Computed values

crystal & space group & case & theory & remark & result \\
\hline
isolated Al2O3(001) slab of 6 cation layers built from the θ phase (C2/m) & - & indexed on a 11.8 × 2.9 × 5.6 Å cell, 2×1 cell, with 2 HCl taken up on each face per 34 Å² cell & LDA on r2SCAN+rVV10 geometries & not checked against measurements; sensitive to the arrangement of H & absolute electrostatic potential energy difference between the vacuum regions on either side of the slab 0.00 eV \\
amorphous In-Zn oxide (In:Zn = 1:1) & - & O atom (bonded to 3 In and 1 Zn; to 4 In and 1 Zn without the defect; 3.10 Å from the defect) at an O vacancy (charge +2; the missing O was bonded to 4 In; nearest metals In at 1.8 Å, In at 2.3 Å, In at 2.7 Å, In at 2.7 Å and In at 3.4 Å) & DFT-r2SCAN & such values missed their lab check; a learned potential made the glass; the structure isn't a minimum in HSE06; includes a lasting rearrangement of the glass & C_Q(¹⁷O) 5.21 MHz; asymmetry parameter η of the electric field gradient tensor 0.48 \\
gaseous MgF2 & - & name: magnesium difluoride & B2GP-PLYP-D3(BJ)//ωB97X-D3(BJ) & not checked against measurements & adiabatic IP 12.87 eV; vertical electron affinity (VEA) 0.35 eV; adiabatic electron affinity 0.72 eV; anion vertical electron detachment energy (VEDE) 1.36 eV \\
MoSi2 (molybdenum disilicide) & I4/mmm, tetragonal & Si on Mo's site at the stacking fault on (110), with a shift of 1/4[1-11] & DFT-r2SCAN & not checked against measurements; the reference site may not be converged & segregation energy at the site closest to the fault plane (negative = bound) -0.625 eV \\